Simulation summary

Within r²SCAN, AlCsS2 (Immm) (at 8 GPa) is found to have a calculated smallest direct gap of 3.936 eV. Within HSE06, Mo3W2Nb3 (Immm) ((001) biaxial strain, ε = +2%) is found to have a volume of 16.6 Å³ per atom. Within r²SCAN, Al10WTi (P312) is found to have a transverse speed of sound in a polycrystal of 4.163 km/s and an elastic Debye temperature of 550.8 K. Within PET-OMat-S (machine-learned potential), Pt3Co7Fe2 (Cm) ((001) biaxial strain, ε = -3%) is found to have an energy relative to the unstrained cell of 19.95 meV/atom and a mean in-plane stress, positive in tension of -9.384 GPa.